DFT results

[PBEsol] Ba4 O3 (space group P4̄3m, No. 215) (remark: without LO-TO splitting): maximum zone-center phonon frequency (no LO-TO splitting) = 329 cm-1
[PBEsol+DMFT] Ga3 Hf1 Nb3 Ti3 Zr2 (space group Cmm2, No. 35): largest local d moment surviving at long times in the paramagnet = 0.173 μB, highest instantaneous on-site magnetic moment of the d electrons = 1.752 μB, mass enhancement m*/m = 1.110
[SevenNet-l3i5 (machine-learned potential)] O2 S1 Ti2 (space group C2, No. 5): formation energy from the elements = -2.26 eV atom⁻¹
[GAM] ordered Ba₀.₂₅Sr₀.₇₅GaSi (space group P6̄m2, No. 187): density of states N(E) averaged over approximately EF ± 0.4 eV = 0.422 states/eV per atom, ΔH_mix relative to SrGaSi (P6̄m2) and BaGaSi (P6̄m2) = 7.311 meV/atom
[r2SCAN+rVV10] S1 Se1 Sn1 (space group P2/m, No. 10): density = 5.071 g/cc, average nearest-neighbour interatomic distance = 2.621 angstrom, average distance from Se to its 3 nearest neighbors = 2.691 angstrom, average distance from S to its 3 nearest neighbors = 2.592 angstrom
[r2SCAN] Rb2PdF3Cl (space group Amm2): lowest zone-center optical phonon frequency (negative if imaginary) = 69.14 cm-1, mean electronic dielectric constant ε∞ = 2.430, directionally averaged long-wavelength refractive index = 1.559
[PBEsol] Bi2 Co1 O6 (space group P3̄1m, No. 162), +0.8% [0001] uniaxial strain (remark: doubtful: the cells may be in different spin or electronic states, so their differences needn't come from the stated change): lowest zone-center optical phonon frequency (negative if imaginary) = -175.9 cm-1
[HSE06] ordered In₀.₈Al₀.₂Sb₀.₈As₀.₂ (space group Imm2, No. 44): volume = 32.4 Å3/atom
[PET-MAD-S 1.6 (machine-learned potential)] Rh2 Sn1 Y1 (space group I4/mmm, No. 139) (remark: doubtful: it relaxed to a cell whose proportions differ from the given one's by over 8%): volume = 18.1 Å3/atom
[r2SCAN+D3(BJ)] rock salt gallium(III) nitride (space group Fm3̄m, No. 225) (remark: doubtful: it includes the strain energy of another functional's geometry): energy difference ΔE with respect to the wurtzite phase = 375.4 meV/atom
[LDA] molybdenum diarsenide (space group Cmc2₁, No. 36) (remark: doubtful: it includes the strain energy of another functional's geometry): ΔE relative to C2/m = 42.48 meV/atom
[PBEsol] InAl2BAs4 (space group Amm2): formation energy from the elements = -0.07 eV atom⁻¹
[r2SCAN-L] N1 V6 (space group P3̄1m, No. 162): volume = 12.5 Å3/atom
[LC-ωPBE] BaAgO4 (space group P-1): shear modulus (VRH average) = 20.20 GPa, aggregate Young's modulus Y (VRH) = 54.04 GPa, highest zone-center phonon frequency of the computed cell = 1340 cm-1, Poisson's ratio (Voigt–Reuss–Hill average) = 0.338, longitudinal wave speed cL in a polycrystal = 3.867 km s⁻¹, polycrystalline transverse sound velocity = 1.914 km s⁻¹
[TM] Ba1 C2 Mg1 N4 (space group P2/m, No. 10): volume = 14.3 Å3/atom
[PBEsol] Al2 As7 Ga2 In3 (space group I4̄m2, No. 119): volume = 25.0 Å3/atom
[r2SCAN] Ga1 Mo1 Ni1 (space group P6̄2m, No. 189): formation energy from the elements = -0.03 eV atom⁻¹
[PBEsol] ordered Mo₀.₇₅W₀.₂₅ (space group Fm3̄m, No. 225): lowest zone-center optical phonon frequency (negative if imaginary) = 176.9 cm-1
[PET-OMAD-S (machine-learned potential)] ordered SnS₀.₂Se₀.₄Te₀.₄ (space group R3m, No. 160): shear modulus (VRH average) = 21.82 GPa, aggregate Young's modulus Y (VRH) = 56.89 GPa, elastic tensor component C11 = 76.41 GPa, elastic tensor component C12 = 25.82 GPa, elastic tensor component C13 = 42.00 GPa, elastic tensor component C33 = 62.32 GPa
[PBEsol] Ba1 Ca1 O4 Pd1 (space group P2/m, No. 10): shear modulus (VRH average) = 44.30 GPa, aggregate Young's modulus Y (VRH) = 115.1 GPa, highest zone-center phonon frequency of the computed cell = 500.9 cm-1, ΔH_mix relative to Ba₂PdO₄ (Cmmm) and Ca₂PdO₄ (Cmmm) = -4.682 meV/atom, Poisson's ratio (Voigt–Reuss–Hill average) = 0.299, longitudinal wave speed cL in a polycrystal = 5.530 km s⁻¹
[PET-OMAD-S (machine-learned potential)] ordered In₀.₇₅Al₀.₂₅As₀.₅Sb₀.₅ (space group Fmm2, No. 42): formation energy from the elements = -0.15 eV atom⁻¹
[r2SCAN] Li1 Mg1 Na1 S2 (space group I4̄m2, No. 119): calculated minimum direct energy gap = 3.555 eV
[LDA] Al3 Bi3 Cd3 S2 Se1 (space group Cm, No. 8): formation energy from the elements = -0.35 eV atom⁻¹
[PET-OMat-S (machine-learned potential)] spinel magnesium orthogermanate, biaxially strained by +1% in the (001) plane: strain-induced change in total energy = 1.756 meV/atom, mean in-plane stress σ∥ (positive = tensile) = 2.641 GPa
[TPSSh] Ca2SnSe2S (space group Imm2), +0.75% biaxial strain in the (001) plane: calculated band-gap energy = 1.83 eV
[r2SCAN] ordered Sn₀.₃₇₅Ge₀.₂₅Si₀.₃₇₅ (space group P3m1, No. 156), pressure: 2 GPa: lowest zone-center optical phonon frequency (negative if imaginary) = 34.38 cm-1
[r2SCAN+rVV10] Pt4Si3Ge (space group Pm), -3% uniaxial strain along [001]: density of states N(E) averaged over approximately EF ± 0.2 eV = 0.219 states/eV per atom, strain-induced change in total energy = 8.492 meV/atom, uniaxial stress (+ tensile, − compressive) = -5.911 GPa
[LMBJ] ordered CdSe₀.₅Te₀.₅ (space group P4̄m2, No. 115), -1.5% [001] uniaxial strain: calculated band-gap energy = 1.65 eV
[PBEsol] Ag1 Cu3 Se6 Si2 (space group P1, No. 1): volume = 21.1 Å3/atom
[SG4] CaAu2 (space group Imma): formation energy from the elements = -0.61 eV atom⁻¹
[MACE-MPA-0 (machine-learned potential)] Zr3C (space group Immm): bulk modulus B = 103 GPa
[vdW-DF3-opt2] Al1 N6 Sc4 Y1 (space group Pmmm, No. 47): volume = 11.5 Å3/atom